Relaxed structures from a DFT study of Ag on Zn's site next to N on O's site in ZnO (P63mc)

They can include metastable forms, forms that only their symmetry keeps from distorting, and reference structures, such as a clean host or a free molecule. Many lattices were held, and may come from another functional. Learned potentials proposed many of the starting structures, and made any amorphous part.

A supercell with the defect (1 Ag, 1 N, 69 O and 69 Zn atoms, net moment 2 μB), relaxed in r2SCAN:
140
Lattice="0 11.2078 -5.2115 8.0885 -8.4059 -5.2115 -8.0885 -8.4059 -5.2115" pbc="T T T"
O 0.003 -9.334 -13.66
O -0.029 -3.721 -13.639
Zn 1.605 -4.656 -13.056
Zn -0.005 -7.472 -13.025
Zn -1.631 -4.677 -13.026
Zn -3.222 -1.888 -13.024
Zn -0.006 -1.857 -13.026
Zn 3.232 -1.862 -13.025
O -3.226 -7.473 -11.072
O 0.007 -7.475 -11.053
O 1.616 -4.67 -11.072
O -4.845 0.917 -11.056
O -1.614 0.935 -11.053
O 1.62 0.929 -11.05
O 4.856 0.934 -11.053
O -0.027 -13.053 -11.037
O -1.62 -10.258 -11.048
O 1.621 -10.281 -11.048
O 3.239 -7.474 -11.049
O -1.624 -4.675 -11.049
O -3.231 -1.873 -11.048
O 0 -1.866 -11.048
O 3.234 -1.869 -11.05
Zn -0.053 -14.928 -10.426
Zn 1.611 -12.153 -10.425
Zn -1.643 -12.124 -10.421
Zn 0.006 -9.342 -10.422
Zn -1.615 -6.544 -10.427
Zn 1.622 -6.532 -10.433
Zn -3.238 -3.742 -10.416
Zn -0.001 -3.741 -10.437
Zn 3.232 -3.743 -10.434
Zn -4.848 -0.953 -10.419
Zn -1.617 -0.933 -10.426
Zn 1.617 -0.937 -10.42
Zn 4.852 -0.936 -10.43
Zn -6.449 1.84 -10.402
Zn -3.232 1.866 -10.428
Zn 0.004 1.865 -10.423
Zn 3.237 1.865 -10.425
Zn 6.474 1.874 -10.433
O -1.573 -6.534 -8.453
O 1.621 -6.532 -8.456
O -4.682 -6.447 -8.513
O 0.003 -3.736 -8.459
O 3.232 -3.737 -8.458
O -1.617 -0.923 -8.452
O 4.851 -0.924 -8.457
O -3.237 1.868 -8.452
O 6.477 1.867 -8.454
O 1.611 4.669 -8.45
O -1.624 -12.136 -8.442
O 1.617 -12.146 -8.446
O -3.231 -9.342 -8.446
O 0.008 -9.344 -8.445
O 3.233 -9.344 -8.443
O 4.819 -6.536 -8.444
O -6.471 -3.73 -8.434
O -3.219 -3.709 -8.44
O 6.452 -3.703 -8.441
O -4.854 -0.93 -8.444
O 1.617 -0.931 -8.442
O -6.467 1.859 -8.434
O 0.003 1.87 -8.447
O 3.231 1.87 -8.446
O -4.837 4.675 -8.429
O -1.62 4.66 -8.449
O 4.846 4.66 -8.447
Zn -4.817 -10.326 -7.826
Zn -1.609 -10.271 -7.819
Zn 1.62 -10.282 -7.815
Zn 4.85 -10.275 -7.819
Zn -3.181 -7.474 -7.821
Zn 0.024 -7.477 -7.818
Zn 3.222 -7.476 -7.816
Zn -1.613 -4.669 -7.827
Zn 1.618 -4.668 -7.826
Zn 4.853 -4.67 -7.826
Zn -4.839 -4.642 -7.812
Zn -6.472 -1.862 -7.814
Zn -0.006 -1.872 -7.837
Zn 3.242 -1.872 -7.839
Zn -3.229 -1.849 -7.812
Zn 6.465 -1.847 -7.813
Zn -4.843 0.933 -7.807
Zn -1.615 0.94 -7.821
Zn 1.616 0.937 -7.816
Zn 4.854 0.94 -7.834
Zn -3.228 3.727 -7.806
Zn 0 3.735 -7.816
Zn 3.225 3.739 -7.823
Zn -1.633 6.52 -7.816
Zn 1.615 6.532 -7.82
O -0.018 -1.876 -5.862
O 3.247 -1.874 -5.863
O 3.229 3.752 -5.85
O -3.205 -7.474 -5.841
O 0.007 -7.478 -5.842
O 3.217 -7.478 -5.84
O 6.425 -7.467 -5.832
O -4.851 -4.684 -5.831
O -1.621 -4.672 -5.846
O 1.61 -4.668 -5.847
O 4.843 -4.666 -5.846
O -3.238 -1.869 -5.834
O -1.621 0.93 -5.85
O 1.618 0.935 -5.833
O -3.231 3.733 -5.834
O 0 3.743 -5.845
O -1.618 6.538 -5.841
O 1.616 6.539 -5.839
O 0.013 9.344 -5.841
N -6.499 -7.444 -5.645
Zn 1.614 -0.95 -5.269
Zn -4.813 -6.553 -5.196
Zn -1.595 -6.534 -5.212
Zn 1.612 -6.532 -5.213
Zn 4.82 -6.528 -5.211
Zn -3.232 -3.736 -5.214
Zn -0.005 -3.735 -5.217
Zn 3.227 -3.735 -5.219
Zn -4.855 -0.935 -5.208
Zn -1.617 -0.93 -5.211
Zn 4.845 -0.926 -5.217
Zn -3.228 1.864 -5.203
Zn -0.005 1.872 -5.199
Zn 3.246 1.878 -5.243
Zn -1.615 4.668 -5.2
Zn 1.612 4.668 -5.201
Zn -0.003 7.467 -5.213
O 1.624 -1.15 -3.323
O -0.138 1.948 -3.264
O -0.017 -3.77 -3.239
O 3.249 -3.78 -3.242
O -3.238 -3.738 -3.236
O -1.619 -0.938 -3.23
Zn -0.025 -1.907 -2.611
Zn -1.645 0.937 -2.601
Zn -0.018 3.757 -2.596
Ag 1.699 0.841 -2.482

A supercell with the defect (1 Ag, 1 N, 35 O and 35 Zn atoms, net moment 2 μB), relaxed in r2SCAN:
72
Lattice="1.6177 -8.4059 -5.2115 -1.6177 8.4059 -5.2115 9.7063 0 -5.2115" pbc="T T T"
O 8.081 -0.924 -13.668
Zn 9.687 -1.858 -13.031
Zn 8.093 0.933 -13.025
O 8.073 -4.667 -11.053
O 6.478 -1.866 -11.052
O 9.686 -1.857 -11.061
O 4.867 0.932 -11.052
O 8.083 0.931 -11.055
O 6.469 3.736 -11.05
O 8.102 6.543 -11.045
Zn 6.463 -3.73 -10.42
Zn 9.674 -3.712 -10.413
Zn 1.65 -0.962 -10.407
Zn 4.856 -0.942 -10.435
Zn 8.085 -0.922 -10.409
Zn 3.263 1.857 -10.402
Zn 6.485 1.872 -10.416
Zn 4.856 4.67 -10.423
Zn 8.088 4.666 -10.422
O 4.855 -0.945 -8.459
O 1.634 4.625 -8.459
O 4.854 4.67 -8.452
O 8.062 4.698 -8.453
O 8.111 -6.534 -8.448
O 3.234 -3.743 -8.439
O 6.481 -3.709 -8.444
O 9.682 -3.749 -8.44
O 1.62 -0.948 -8.427
O 8.09 -0.923 -8.432
O -0.018 1.883 -8.43
O 3.24 1.855 -8.433
O 6.437 1.871 -8.447
Zn 6.521 -7.49 -7.819
Zn 8.074 -4.679 -7.815
Zn 1.592 -4.643 -7.809
Zn 4.868 -4.639 -7.817
Zn 3.245 -1.876 -7.821
Zn 6.476 -1.852 -7.811
Zn 9.692 -1.884 -7.811
Zn 1.597 0.937 -7.835
Zn 4.854 0.911 -7.819
Zn 8.068 0.949 -7.807
Zn 3.25 3.727 -7.823
Zn 6.472 3.733 -7.818
Zn -0.009 3.75 -7.822
Zn 1.646 6.484 -7.819
Zn 4.868 6.53 -7.816
O 3.258 -1.885 -5.852
O 4.859 0.909 -5.851
O 3.24 3.74 -5.853
O 4.858 -4.69 -5.838
O 1.582 -4.632 -5.831
O 6.482 -1.872 -5.836
O 1.615 0.929 -5.844
O 8.059 0.946 -5.831
O -0.003 3.744 -5.849
O 1.633 6.505 -5.839
N 3.194 -7.466 -5.652
Zn 1.622 -0.952 -5.252
Zn 3.242 1.863 -5.264
Zn 1.58 -6.501 -5.214
Zn 3.228 -3.75 -5.219
Zn 4.859 -0.947 -5.204
Zn 8.097 -0.921 -5.219
Zn -0.004 1.871 -5.207
Zn 6.447 1.877 -5.209
Zn 1.617 4.641 -5.203
O 1.63 -1.134 -3.31
O -0.14 1.957 -3.271
O 3.419 1.963 -3.32
O 4.86 -0.948 -3.226
Ag 1.728 0.904 -2.492

A supercell with the defect (1 Ag, 1 N, 35 O and 35 Zn atoms, net moment 2 μB), relaxed in HSE06:
72
Lattice="1.6177 -8.4059 -5.2115 -1.6177 8.4059 -5.2115 9.7063 0 -5.2115" pbc="T T T"
O 8.085 -0.926 -13.666
Zn 9.692 -1.858 -13.03
Zn 8.091 0.933 -13.026
O 8.076 -4.668 -11.055
O 6.485 -1.87 -11.054
O 9.691 -1.855 -11.062
O 4.863 0.924 -11.054
O 8.082 0.932 -11.055
O 6.463 3.734 -11.05
O 8.108 6.548 -11.043
Zn 6.467 -3.734 -10.42
Zn 9.672 -3.708 -10.413
Zn 1.666 -1 -10.398
Zn 4.868 -0.949 -10.433
Zn 8.09 -0.923 -10.412
Zn 3.303 1.876 -10.39
Zn 6.485 1.871 -10.418
Zn 4.853 4.674 -10.426
Zn 8.084 4.666 -10.426
O 4.857 -0.943 -8.458
O 1.634 4.623 -8.457
O 4.85 4.666 -8.453
O 8.059 4.699 -8.456
O 8.111 -6.537 -8.449
O 9.682 -3.753 -8.44
O 3.234 -3.738 -8.442
O 6.482 -3.707 -8.444
O 1.624 -0.945 -8.429
O 8.093 -0.923 -8.435
O 3.229 1.849 -8.438
O -0.016 1.881 -8.432
O 6.432 1.871 -8.449
Zn 6.517 -7.489 -7.825
Zn 8.073 -4.68 -7.817
Zn 1.591 -4.639 -7.817
Zn 4.868 -4.637 -7.822
Zn 3.25 -1.875 -7.817
Zn 6.48 -1.852 -7.813
Zn 9.695 -1.885 -7.816
Zn 1.592 0.933 -7.824
Zn 4.851 0.911 -7.816
Zn 8.065 0.949 -7.814
Zn 3.247 3.724 -7.82
Zn 6.471 3.734 -7.821
Zn -0.01 3.75 -7.821
Zn 1.648 6.486 -7.826
Zn 4.87 6.528 -7.819
O 3.243 3.734 -5.852
O 4.849 -4.693 -5.838
O 1.583 -4.623 -5.836
O 3.259 -1.881 -5.85
O 6.484 -1.87 -5.836
O 1.612 0.929 -5.839
O 4.855 0.911 -5.85
O 8.06 0.944 -5.834
O -0.004 3.746 -5.848
O 1.647 6.502 -5.842
N 3.168 -7.473 -5.683
Zn 3.24 1.861 -5.251
Zn 1.551 -6.476 -5.206
Zn 3.225 -3.743 -5.215
Zn 1.625 -0.951 -5.239
Zn 4.862 -0.945 -5.206
Zn 8.1 -0.921 -5.217
Zn -0.007 1.873 -5.206
Zn 6.445 1.876 -5.21
Zn 1.623 4.636 -5.207
O 1.633 -1.127 -3.297
O -0.139 1.957 -3.268
O 3.409 1.96 -3.307
O 4.865 -0.949 -3.228
Ag 1.713 0.913 -2.486

A supercell with the defect (1 Ag, 1 N, 35 O and 35 Zn atoms, net moment 2 μB), relaxed in PBEsol:
72
Lattice="1.6177 -8.4059 -5.2115 -1.6177 8.4059 -5.2115 9.7063 0 -5.2115" pbc="T T T"
O 8.081 -0.925 -13.667
Zn 9.69 -1.858 -13.032
Zn 8.094 0.933 -13.024
O 8.072 -4.666 -11.051
O 6.474 -1.865 -11.051
O 9.684 -1.858 -11.061
O 8.083 0.932 -11.054
O 4.867 0.936 -11.05
O 6.47 3.738 -11.049
O 8.101 6.541 -11.045
Zn 6.462 -3.729 -10.418
Zn 9.674 -3.714 -10.413
Zn 1.647 -0.941 -10.415
Zn 4.852 -0.938 -10.434
Zn 8.082 -0.923 -10.41
Zn 3.244 1.848 -10.409
Zn 6.484 1.874 -10.413
Zn 4.856 4.669 -10.422
Zn 8.091 4.668 -10.419
O 4.855 -0.944 -8.458
O 1.633 4.627 -8.458
O 4.855 4.67 -8.45
O 8.065 4.695 -8.451
O 8.11 -6.532 -8.446
O 3.233 -3.745 -8.438
O 6.48 -3.711 -8.442
O 9.684 -3.748 -8.439
O 1.62 -0.948 -8.431
O 8.091 -0.924 -8.433
O -0.018 1.882 -8.432
O 3.24 1.856 -8.434
O 6.441 1.871 -8.445
Zn 6.519 -7.488 -7.815
Zn 8.076 -4.677 -7.812
Zn 1.594 -4.647 -7.805
Zn 4.867 -4.642 -7.813
Zn 3.245 -1.876 -7.822
Zn 6.476 -1.852 -7.81
Zn 9.695 -1.883 -7.81
Zn 1.598 0.936 -7.838
Zn 4.854 0.913 -7.82
Zn 8.071 0.947 -7.804
Zn -0.008 3.748 -7.822
Zn 3.249 3.726 -7.823
Zn 6.472 3.734 -7.816
Zn 1.645 6.486 -7.816
Zn 4.867 6.53 -7.815
O 3.257 -1.884 -5.852
O 4.86 0.909 -5.85
O 3.238 3.74 -5.853
O 4.859 -4.688 -5.837
O 1.582 -4.633 -5.828
O 6.481 -1.872 -5.835
O 1.615 0.928 -5.846
O 8.059 0.946 -5.829
O -0.003 3.742 -5.849
O 1.63 6.507 -5.837
N 3.194 -7.464 -5.676
Zn 1.621 -0.953 -5.255
Zn 3.241 1.864 -5.268
Zn 1.595 -6.51 -5.218
Zn 3.229 -3.75 -5.218
Zn 4.858 -0.947 -5.203
Zn 8.098 -0.922 -5.218
Zn -0.003 1.87 -5.207
Zn 6.448 1.877 -5.207
Zn 1.616 4.644 -5.202
O 1.63 -1.131 -3.312
O -0.134 1.952 -3.27
O 3.416 1.96 -3.323
O 4.859 -0.946 -3.226
Ag 1.732 0.901 -2.496

A supercell with the defect (1 Ag, 1 N, 35 O and 35 Zn atoms, net moment 2 μB), relaxed in RPBE:
72
Lattice="1.6177 -8.4059 -5.2115 -1.6177 8.4059 -5.2115 9.7063 0 -5.2115" pbc="T T T"
O 8.083 -0.923 -13.669
Zn 9.689 -1.861 -13.036
Zn 8.092 0.931 -13.016
O 6.476 -1.864 -11.052
O 9.681 -1.857 -11.066
O 4.873 0.938 -11.051
O 8.068 -4.664 -11.049
O 8.09 0.935 -11.045
O 6.47 3.741 -11.048
O 8.103 6.547 -11.046
Zn 6.458 -3.728 -10.415
Zn 9.668 -3.709 -10.409
Zn 1.647 -0.942 -10.412
Zn 4.853 -0.936 -10.442
Zn 8.081 -0.921 -10.407
Zn 3.251 1.847 -10.41
Zn 6.489 1.878 -10.413
Zn 4.852 4.669 -10.425
Zn 8.09 4.671 -10.422
O 4.856 -0.945 -8.466
O 1.633 4.622 -8.459
O 4.858 4.67 -8.452
O 8.07 4.691 -8.452
O 8.111 -6.533 -8.443
O 3.231 -3.745 -8.439
O 6.475 -3.709 -8.439
O 9.679 -3.745 -8.435
O 1.621 -0.948 -8.429
O 8.09 -0.921 -8.431
O -0.027 1.89 -8.426
O 3.247 1.856 -8.432
O 6.448 1.872 -8.444
Zn 1.595 0.944 -7.853
Zn 6.516 -7.489 -7.817
Zn 1.598 -4.654 -7.804
Zn 8.069 -4.678 -7.812
Zn 4.861 -4.649 -7.816
Zn 3.249 -1.876 -7.826
Zn 6.475 -1.85 -7.809
Zn 9.693 -1.878 -7.812
Zn 4.861 0.91 -7.822
Zn 8.079 0.95 -7.804
Zn 3.254 3.726 -7.825
Zn 6.475 3.734 -7.814
Zn -0.012 3.754 -7.817
Zn 1.647 6.481 -7.822
Zn 4.871 6.529 -7.816
O 3.261 -1.888 -5.856
O 1.613 0.928 -5.86
O 4.856 0.906 -5.853
O 3.236 3.745 -5.854
O 4.857 -4.691 -5.838
O 1.576 -4.63 -5.827
O 6.481 -1.871 -5.834
O 8.047 0.948 -5.828
O -0.004 3.74 -5.843
O 1.626 6.511 -5.841
N 3.185 -7.449 -5.641
Zn 1.623 -0.949 -5.278
Zn 3.235 1.863 -5.277
Zn 1.571 -6.503 -5.212
Zn 3.227 -3.753 -5.221
Zn 4.858 -0.947 -5.202
Zn 8.097 -0.919 -5.221
Zn 0.007 1.868 -5.197
Zn 6.436 1.88 -5.204
Zn 1.615 4.645 -5.202
O 1.631 -1.14 -3.334
O -0.099 1.934 -3.253
O 3.414 1.958 -3.334
O 4.86 -0.948 -3.224
Ag 1.752 0.861 -2.466
